Computed values

HSE06 on r2SCAN geometries predicts that an In atom (bonded to 5 O; 3.91 Å from the defect) at interstitial H (charge +1; as a hydroxyl; nearest metals Ga at 2.4 Å, In at 2.8 Å, Ga at 2.8 Å, In at 3.0 Å and Ga at 3.1 Å) in a-InGaO (In:Ga = 1:2) (remark: such values missed their lab check, which had only other elements; a learned potential made the glass; the sign means little, as η is near 1) has a quadrupole coupling constant C_Q of ¹¹⁵In of -201 MHz.